| compound | symmetry | system | method | remark | result |
|---|---|---|---|---|---|
| aqueous reaction Si(NH₂)F₂-N(SiH₃)₂ + HF₂⁻ (Si–N scission, SiN_x cluster model) | - | 3 added explicit waters, c(etchant) = 1 mol/L, along the associative path | PBE0-D3(BJ)/SMD//B3LYP-D4 | this method missed its lab check; the change with temperature is unreliable; probably overstates the barrier, as another protonated group would leave first; ωB97M-V's Si-N barriers are far below those from measured etch rates | log10 of the per-bond transition state theory rate in s⁻¹ at 80 °C in 1 M etchant 3.4 |
| gaseous BiBr⁻ | - | doublet, anion of: bismuth monobromide | r²SCAN-D4//ωB97X-D3(BJ) | - | change in electronic energy from doublet to quartet 0.04 eV |
| AlI₂* on Al-terminated Al₃Ti(110) | - | - | rev-vdW-DF2 | - | q_ads (Bader) -0.71 e; ΔΦ upon adsorption (1 adsorbate per 1.4 nm²) 0.17 eV; highest unscaled harmonic adsorbate frequency ω_max 310 cm⁻¹ |
| diamond cubic Si | Fd-3m | N on Si's site next to Zn on Si's site, in its lowest form at each charge | DD-r²SCAN | - | lowest principal value of the elastic dipole tensor for q = -1, E_F = E_VBM (positive = expansive) -14.3 eV; intermediate principal component of the defect elastic dipole in charge state -1, Fermi energy at the valence-band maximum, positive for a defect that expands the host -14.3 eV; largest principal elastic dipole component, q = -1, Fermi level referenced to and set at the VBM (positive sign for lattice dilation) -7.7 eV |
| FCC Rh grain boundary (Σ9, asymmetric tilt, axis [11̄0], planes (11 11 1̄)/(1̄1̄1)) | - | - | RPBE | the same calculation in r2SCAN missed its lab check | grain-boundary energy, γ_GB 1.180 J/m^2 |
| a-In–Ga–Zn–O with cation ratio In:Ga:Zn = 2:1:2 | - | Ga atom (bonded to 4 O; 3.23 Å from the defect) at an O vacancy (charge +2; the missing O was bonded to 2 In, 1 Ga and 1 Zn; nearest metals Ga at 2.1 Å, Zn at 2.4 Å, In at 2.4 Å, In at 2.6 Å and Ga at 3.2 Å) | LAK on r²SCAN geometries | such values missed their lab check; a learned potential made the glass | ⁷¹Ga QCC (C_Q) -23.5 MHz |
| reaction Al3Sc(s) + AlCl3(g) → ScCl3(s) + 4 Al(s) | - | - | r²SCAN+rVV10//rev-vdW-DF2 | this method missed its lab check, putting depositions too far uphill | reaction energy (electronic) -2.06 eV; Gibbs reaction energy at 200 °C, all gases at 1 bar each -1.23 eV; Gibbs reaction energy at 300 °C, all gases at 1 bar each -1.07 eV; Gibbs reaction energy at 400 °C, all gases at 1 bar each -0.92 eV |
| beta-Si₃N₄ | - | Oᵢ-Al_Si complex, charge 0, spin 1/2, about C1 symmetry, nucleus: Si with 4 N at 1.71 to 1.81 Å, 2.67 Å from the atom with the most spin | DD-PBE0 on HSE06 geometries | - | site spin magnetisation (Voronoi-cell integration) 0.009 electrons |
| clean Ru(0001) surface | - | reaction [C6H13S]* + HfCl4 → Cl* + [C6H13S]HfCl3* at a full inhibitor layer of hexanethiol (bound by HexSH → C6H13S* + ½ H2; 5.7 per nm²), less one molecule per cell,, slab cell with a surface area of 1.57 nm² | rev-vdW-DF2//r²SCAN+rVV10 | not checked against measurements | ΔE, separated reactants → adsorbed products -0.71 eV; net reaction energy with reactants and products at infinite separation 2.17 eV |
| (112̄0) facet of α-AlF₃ | - | reaction Al(CH3)3* → Al vacancy + Al(CH3)3(g) at a top Al atom (originally bonded to 5 F), A = 1.39 nm² per surface cell | rev-vdW-DF2//r²SCAN+rVV10 | not checked against measurements; a state may be metastable; includes a rearrangement of the surface | energy required for desorption of the etch product 1.72 eV |
| defect pyrochlore BaSnO₃ | - | at equilibrium lattice parameters | DFT (PBEsol) | not checked against measurements; the defect-pyrochlore cell's phonons weren't tested | excess energy over the perovskite form 1263.9 meV per formula unit |
| the gas-phase ion-pair formation e⁻ + IrI(CO)2 → IrI(CO)⁻ + CO⁺ + e⁻ | - | - | ωB97M-V//ωB97X-D3(BJ) | not checked against measurements | thermodynamic energy threshold E_thr at 0 K 13.19 eV |